Task: estimate the r²SCAN result for NiRh<sub>5</sub>S<sub>8</sub> (space group No. 216).
Answer: unscreened Drude plasma frequency ħω_p 2.68 eV, lowest volume plasmon energy E<sub>p</sub> 5.35 eV, total solar absorptance of an opaque surface 52 %, visible light transmittance of a 10 nm film 26 % and ⟨ε<sub>2</sub>^inter⟩ (800–2500 nm) 17

Q: What does r²SCAN give for LaCu<sub>3</sub>Zn<sub>2</sub> (space group No. 65)?
A: The interband part of Im ε(ω) at a photon energy of 0.5 eV is 96, the interband part of Im ε(ω) at a photon energy of 0.75 eV is 72, the interband part of Im ε(ω) at a photon energy of 1 eV is 48, the interband part of Im ε(ω) at a photon energy of 1.25 eV is 30, the interband part of Im ε(ω) at a photon energy of 1.5 eV is 23 and the interband part of Im ε(ω) at a photon energy of 2 eV is 8.9.

Q: What does r²SCAN give for Ba<sub>2</sub>PdPtCu<sub>6</sub> (space group No. 166)?
A: The formation energy is -0.20 eV per atom.

Task: estimate the r2SCAN+rVV10 result for Na<sub>8</sub>OBr<sub>3</sub>Cl<sub>3</sub> (space group No. 166).
Answer: mean Bader atomic volume of sodium 9.4 Å3, mean Bader atomic volume of oxygen 23.1 Å3, mean Bader atomic volume of bromine 42.3 Å3 and mean Bader atomic volume of chlorine 37.0 Å3